## LiFeAs (space group P4/nmm), Ge substituting for As, 1 in 8
PBEsol results
remark: doubtful
substitution energy E_sub: 0.80 eV

## PtNiSi (platinum nickel silicide) (space group F4̄3m)
SevenNet-l3i5 (machine-learned potential) results
modulus of rigidity (Hill average): 34.68 GPa
E_VRH: 97.20 GPa
elastic stiffness constant C11: 211.5 GPa
elastic stiffness constant C12: 140.3 GPa
elastic stiffness constant C44: 34.08 GPa